Calculations on an O vacancy near the SiO2/GaN interface, polar faces of GaN (4.1 Å inside the a-SiO2 layer, measured from interface 2 with the N-face (000-1) of GaN, site bonded to 2 Si atoms) with TASK (remark: one site in one model; the same calculation in HSE06 missed its lab check) yield an E(+2/0) − E_V, with E_V of GaN of 0.74 eV. Calculations on interstitial H near the interface of Al2O3 on GaN(0001) (4.6 Å into the amorphous Al2O3 from interface 2, the N face, (000-1), of GaN against Al2O3, bonded to 1 O at charge +1, bonded to 1 Al at charge -1) with TASK (remark: one site in one model; its depth differs with its charge; the same calculation in HSE06 missed its lab check) yield an E(+1/-1) − E_V, with E_V of GaN of 2.20 eV.